DFT results

monoclinic HfO2, interstitial Ir, charge 0, spin 1/2, about C1 symmetry, nucleus: Hf with 7 O at 2.09 to 2.27 Å and 1 Ir at 2.55 Å, 2.55 Å from the atom with the most spin | HSE06 (remark: this charge is never the stable one) | Voronoi atomic spin population ρ 0.065 electrons | net s-electron spin within the atom's projector augmented-wave sphere 0.001 electrons | p-orbital spin population in the atom's PAW sphere 0.003 electrons | d contribution to the site's PAW-sphere spin magnetisation 0.051 electrons